DFT results

Sn2BiAs in R-3m was studied in r2SCAN+rVV10, where its Fermi-level DOS including spin-orbit effects equals 0.40 per eV per atom.